Ce₂PuN₄ (Pbam, no. 55)
functional: r2SCAN shifted to the HSE06 gap
calculated onset above band gap: 0.00 eV
onset of direct absorption at 10 per μm: 1.09 eV
direct absorption at 589 nm: 32 per μm
efficiency of an ideal solar cell 0.5 μm thick by direct absorption: 31.9 %